First-principles data

Compound  Case  Method  Remark  Result
star-C4 adsorbed on Ru/Si-terminated CsCl-type RuSi(110)  star-C4: three bare carbon atoms around a fourth  rev-vdW-DF2  -  shortest bond from adsorbate C to surface Si 1.86 Å; shortest bond from adsorbate C to surface Ru 2.02 Å; longest C-C bond length within the adsorbate 1.50 Å
amorphous oxide of In and Ga in the atomic ratio 2:1  Ga atom (bonded to 4 O; 3.91 Å from the defect) at interstitial H (charge -1; as a hydroxyl; nearest metals Ga at 2.4 Å, In at 2.5 Å, Ga at 2.6 Å, In at 2.6 Å and In at 2.7 Å)  r2SCAN  not checked against measurements; a learned potential made the glass; metals trap two of the electrons, and in HSE06 such forms are almost never as stable as charge +1; without the cell's charged background, about 0.2 eV higher per unit of positive charge; with the core hole its sign may differ  initial-state Ga 1s binding-energy shift (relative to its element's mean in the defect-free film) 0.06 eV; initial-state Ga 1s binding-energy shift (relative to the same atom without the defect) 0.08 eV
the 180° domain wall on (010) in polar orthorhombic (Pca21) Hf0.5Zr0.5O2  with the tetragonal pattern kept and the polar layers shifted by half a cell, cations ordered in planes that alternate along c, at -3% biaxial strain across the polar axis  PBEsol  not checked against measurements  wall energy 369.5 mJ/m²; barrier for the whole wall to move one step (with oxygen staying in its cation tetrahedron) 54.0 mJ/m²; change in polarization across the wall (with oxygen staying in its cation tetrahedron) 127.9 μC/cm²
Sn(NMe2)4 adsorbed on bare Si0.5Ge0.5(100), with buckled dimers (p(2×2))  adsorbed without dissociation, 0.82/nm²  RPBE-D3//r²SCAN+rVV10  the same calculation in r2SCAN+rVV10 missed its lab check; one random arrangement of the alloy; at best metastable, as a reacted form is lower in r2SCAN+rVV10  adsorption energy (negative if bound) -1.37 eV
ferroelectric LiNbO3  Cl on the O site, dopant-favourable growth limit, (Δμ_Cl, Δμ_O) = (-2.13, -3.56) eV with respect to the elements  r²SCAN with HSE06 band edges  not converged with the cell's size; not checked against measurements  formation energy with Fermi level at valence band top (charge +1) -2.16 eV; formation energy with Fermi level in mid gap 0.36 eV
Ru(0001), with a full layer of H in fcc hollows  butanethiol adsorbed, 1.01 nm² cell  transition-state theory on optB88-vdW//r²SCAN+rVV10  not checked against measurements  Arrhenius activation energy of molecular desorption (250 °C) 0.59 eV; log10 of the rate constant of molecular desorption in s⁻¹ (150 °C) 9.9; log10 of the rate constant of molecular desorption in s⁻¹ (250 °C) 11.2; log10 of the rate constant of molecular desorption in s⁻¹ (350 °C) 12.1; log10 of the rate constant of molecular desorption in s⁻¹ (450 °C) 12.7
gas-phase dissociative ionization e⁻ + SiMe2(OEt) → SiMe2 + OEt⁺ (rearranged) + 2 e⁻  -  B2GP-PLYP-D3(BJ)//ωB97X-D3(BJ)  not checked against measurements  thermochemical threshold energy at 0 K 10.11 eV
the reaction HCl* → Cl* + H* on Si-terminated NiSi2(111)  -  rev-vdW-DF2  not checked against measurements  reaction energy (each species adsorbed separately) -1.38 eV